Simulation summary

[r2SCAN+D3(BJ)] trigonal GaInPSb (P3m1), (11-20) face, d_slab = 8.4 Å (remark: doubtful: it includes the strain energy of another functional's geometry): surface formation energy = 0.4 J/m²
[DFT-LDA] orthorhombic CSi (Amm2), (010) face, d_slab = 12.6 Å (remark: doubtful: it includes the strain energy of another functional's geometry): surface formation energy = 2.5 J/m² [experiment: CSi (hexagonal, P63mc): mean surface energy 3 J/m²]